Relaxed structures from a DFT study of Ti on Si's site next to interstitial H in SiC (P63mc); 4H polytype, on the quasi-cubic site of Si

They can include metastable forms, forms that only their symmetry keeps from distorting, and reference structures, such as a clean host or a free molecule. Many lattices were held, and may come from another functional. Learned potentials proposed many of the starting structures, and made any amorphous part.

A supercell with the defect (80 C, 1 H, 79 Si and 1 Ti atoms, net moment 1 μB), relaxed in HSE06:
161
Lattice="-6.1558 10.6622 0 7.6948 -2.6655 -10.0772 -12.3116 -5.3311 0" pbc="T T T"
Si -0.009 -5.334 -10.063
Si 1.541 -2.657 -10.066
Si -4.623 2.657 -10.062
Si -1.531 2.661 -10.066
Si -3.08 5.328 -10.074
Si -4.612 -2.664 -10.033
C -3.072 -5.356 -8.213
C -6.158 -5.348 -8.203
C -7.71 -2.659 -8.203
C -1.511 -2.659 -8.209
C 1.55 -2.66 -8.182
C 4.619 -2.672 -8.197
C -9.237 0.001 -8.191
C -6.176 0.017 -8.213
C -3.058 0.021 -8.209
C 0.005 0.003 -8.188
C 3.081 0.002 -8.185
C -10.772 2.664 -8.192
C -7.698 2.664 -8.192
C -4.62 2.665 -8.176
C -1.53 2.672 -8.183
C 1.536 2.668 -8.19
C -6.157 5.33 -8.176
C -3.075 5.331 -8.186
C -0.001 5.335 -8.195
C -4.61 -2.661 -8.079
Si -4.617 -6.223 -7.562
Si -6.217 -3.589 -7.554
Si -2.997 -3.602 -7.586
Si 0.018 -3.552 -7.554
Si -7.699 -0.887 -7.562
Si -1.535 -0.886 -7.566
Si 1.543 -0.885 -7.554
Si 4.615 -0.899 -7.556
Si -4.618 -0.793 -7.586
Si -9.236 1.776 -7.558
Si -6.166 1.783 -7.551
Si -3.068 1.792 -7.552
Si 0.001 1.78 -7.554
Si 3.07 1.78 -7.554
Si -7.694 4.431 -7.551
Si -4.615 4.443 -7.552
Si -1.534 4.448 -7.555
Si 1.536 4.444 -7.561
Si -3.071 7.107 -7.556
Si 0.002 7.108 -7.561
C -7.707 -6.25 -5.66
C -2.86 -3.683 -5.743
C -6.302 -3.637 -5.712
C -9.266 -3.55 -5.658
C -10.777 -0.888 -5.662
C -7.698 -0.888 -5.663
C -1.544 -0.891 -5.671
C 1.54 -0.887 -5.661
C -4.622 -0.634 -5.744
C -12.306 1.778 -5.662
C -9.237 1.775 -5.661
C -6.174 1.804 -5.657
C -3.052 1.821 -5.66
C -0.008 1.779 -5.66
C -10.773 4.442 -5.664
C -7.681 4.414 -5.657
C -4.61 4.445 -5.659
C -1.529 4.458 -5.66
C -6.106 7.11 -5.663
C -3.065 7.101 -5.661
Ti -4.502 -2.599 -5.533
Si -1.489 -2.679 -5.052
Si -3.065 0.051 -5.051
Si -6.177 -5.344 -5.045
Si -7.717 -2.676 -5.044
Si -12.306 0.008 -5.037
Si -9.237 0 -5.04
Si -6.174 0.035 -5.039
Si -0.001 0.001 -5.045
Si 3.078 0.002 -5.043
Si -10.771 2.665 -5.039
Si -7.698 2.664 -5.034
Si -4.616 2.671 -5.042
Si -1.528 2.688 -5.035
Si 1.524 2.668 -5.037
Si -9.211 5.299 -5.039
Si -6.149 5.33 -5.043
Si -3.072 5.332 -5.037
Si -4.591 7.998 -5.041
Si -1.536 7.984 -5.036
H -5.214 -3.017 -3.957
C -9.232 -5.331 -3.152
C -3.082 0.004 -3.163
C -0.002 -0.003 -3.156
C -4.617 2.665 -3.15
C -6.155 5.33 -3.152
C -7.693 7.989 -3.163
C -4.614 7.997 -3.152
C -10.78 -2.665 -3.144
C -7.699 -2.665 -3.144
C -12.31 0.001 -3.144
C -9.236 0 -3.145
C -6.16 -0.001 -3.143
C -13.851 2.658 -3.143
C -10.772 2.663 -3.144
C -7.696 2.664 -3.146
C -1.536 2.669 -3.143
C -12.313 5.326 -3.144
C -9.236 5.326 -3.143
C -3.075 5.331 -3.144
C -4.663 -2.694 -3.04
Si -3.076 -1.777 -2.566
Si -10.773 -4.446 -2.526
Si -7.695 -4.443 -2.514
Si -12.312 -1.771 -2.507
Si -9.239 -1.779 -2.519
Si -6.197 -1.754 -2.463
Si -13.846 0.884 -2.509
Si -10.775 0.887 -2.511
Si -7.696 0.893 -2.517
Si -4.619 0.891 -2.521
Si -1.538 0.888 -2.525
Si -12.314 3.549 -2.518
Si -9.229 3.55 -2.517
Si -15.39 3.555 -2.523
Si -6.154 3.554 -2.52
Si -3.078 3.553 -2.519
Si -10.773 6.171 -2.462
Si -7.693 6.216 -2.522
Si -4.616 6.221 -2.523
Si -6.154 8.884 -2.525
C -9.243 8.878 -0.653
C -10.774 -4.449 -0.634
C -12.311 -1.77 -0.603
C -9.234 -1.778 -0.623
C -6.168 -1.769 -0.588
C -13.843 0.884 -0.603
C -10.773 0.887 -0.607
C -7.688 0.893 -0.625
C -4.615 0.889 -0.624
C -1.538 0.883 -0.632
C -15.394 3.556 -0.632
C -12.312 3.552 -0.623
C -9.226 3.556 -0.625
C -6.152 3.555 -0.624
C -3.077 3.553 -0.624
C -13.849 6.22 -0.617
C -10.772 6.203 -0.588
C -7.694 6.219 -0.626
C -4.618 6.222 -0.629
C -6.159 8.884 -0.63
Si -10.772 -2.678 -0.012
Si -9.223 0.002 -0.01
Si -3.08 -0.007 -0.012
Si -0.001 -0.004 -0.006
Si -13.86 2.67 -0.012
Si -10.765 2.672 -0.009
Si -7.69 2.667 -0.001
Si -4.615 2.666 0.001
Si -1.542 2.657 -0.006
Si -15.393 5.329 -0.003
Si -6.156 5.332 -0.003
Si -3.085 5.331 -0.005
Si -7.7 7.996 -0.011
Si -4.621 7.996 -0.005
